First-principles data

formula  space group  method  ΔE$_f$ [eV atom⁻¹]
KPdIrO6  P312  r2SCAN  -0.76
Y3Zn9Ga2  Immm  r2SCAN  -0.41
Y$_2$Sc$_2$CBr$_4$Cl  C2/m  r²SCAN+rVV10  -1.73
PrSi (praseodymium monosilicide)  Pnma  r2SCAN  -0.81
Y$_6$AgZn$_5$  Cmmm  r2SCAN  -0.38
C$_8$H$_{16}$N$_2$O$_2$S$_2$  P2$_1$/c  r²SCAN+rVV10  -0.26
CaMgAuGa  Cmc21  r2SCAN  -0.59
Na2BiCuF8  P-1  r2SCAN  -2.38